Calculated properties

* Sn on In's site with added F near the interface of amorphous HfO2 on amorphous In2O3, 3.0 Å into the amorphous In2O3 from interface 1: DFT (r2SCAN) (remark: one site in one model; not checked against measurements) E_bind (> 0 if bound) relative to interstitial F 5.8 Å into amorphous In2O3, EF at mid-gap (a-In2O3) 0.16 eV, binding energy of F relative to interstitial F at 5.8 Å into the amorphous In2O3, positive for bound, EF at the a-In2O3 CBM 0.16 eV